Calculated properties

When Ni₆SiGa (#123) is calculated with DFT (PBEsol), the magnetic moment is 0.10 μB per atom.

When NbGaBa₂O₆ (#225) is calculated with DFT (r2SCAN), the lattice constant a is 8.064 Å, the density is 6.755 g/cm³ and the mean distance to the nearest neighbour is 2.175 Å.